| crystal | system | theory | remark | result |
|---|---|---|---|---|
| normal Hf-O bond near the interface of a-HfO2 on a-In2O3 | 2.0 Å into the amorphous HfO2 from interface 1, total charge 0, reaction: Hf-O + H2 → Hf-H + H-O | r²SCAN + transition-state theory with a kT/h prefactor | one path at one site in one model; an end point may not be fully relaxed; not checked against measurements | base-10 logarithm of the zero-point-corrected forward rate in s⁻¹ at 125 °C -4.9; base-10 logarithm of the zero-point-corrected forward rate in s⁻¹ at 400 °C 2.6 |
| Si dangling bond with two Si and one O back bonds near the Si(001)/HfO2 interface | 0.4 Å into the Si from interface 1, the upper (001) face of Si against HfO2, total charge +1, reaction: among the atoms of Si-H + H in a bond of the channel, a step that breaks Si-H, Si-O and Si-H and forms Si-Si, Si-H, O-H and Hf-O | HSE06 + transition-state theory with a kT/h prefactor | one path at one site in one model; a more direct path may be much lower; not checked against measurements | base-10 logarithm of the zero-point-corrected forward rate in s⁻¹ at 125 °C -22.2; base-10 logarithm of the zero-point-corrected forward rate in s⁻¹ at 400 °C -7.6; log10(k_reverse [s⁻¹]) at 125 °C, incl. ZPE -11.1; log10(k_reverse [s⁻¹]) at 400 °C, incl. ZPE -1.1 |
| normal Zr-O bond near the interface of a-ZrO2 on a-SiO2 | 2.1 Å into the amorphous ZrO2 from interface 1, total charge 0, reaction: Zr-O + H2O → Zr-OH + H-O | r²SCAN+rVV10 + transition-state theory with a kT/h prefactor | one path at one site in one model; the bonds that change differ from those named; an end point may not be fully relaxed; may include a change elsewhere in the stack; more than one step, with one saddle converged; not checked against measurements | base-10 logarithm of the zero-point-corrected forward rate in s⁻¹ at 125 °C -9.5; base-10 logarithm of the zero-point-corrected forward rate in s⁻¹ at 400 °C -0.1 |
| regular network O atom close to the interface in model 2 of amorphous SiO2 on amorphous InGaZnO4 | 1.8 Å into the amorphous SiO2 from interface 2, total charge +1, reaction: O-H → H on another O, sought towards the channel's middle | r²SCAN + transition-state theory with a kT/h prefactor | one path at one site in one model; not checked against measurements | base-10 logarithm of the zero-point-corrected forward rate in s⁻¹ at 125 °C 2.9; base-10 logarithm of the zero-point-corrected forward rate in s⁻¹ at 400 °C 7.2 |